Formula & Space group & Case & Theory & Result \\
\hline
orthorhombic CaGaSiSr & Amm2, orthorhombic & tungsten dopant on a calcium site (W_Ca), 1 in 7 & DFT-r2SCAN & a-axis lattice constant 4.112 Å; unit cell dimension b 4.436 Å; c-axis lattice parameter 11.65 Å; average distance from the dopant site to its 7 nearest neighbors 2.825 Å; per-atom volume change ΔV/V_0 -2.715 % \\
triclinic As3In4Na4P & P1, triclinic & - & DFT-HSE06 & average distance from As to its 7 nearest neighbors 2.927 Å \\